Q: What does r2SCAN+U, with HSE06's ε∞ give for Mg2MnNb2O8 in C2/c?
A: The highest phonon frequency at Γ with the non-analytical term correction is 862 cm^-1.

Q: What does hybrid DFT (HSE06) give for Sr3Y2Ge3O12 in Ia-3d?
A: The net spin moment is 0.0 μ_B/atom.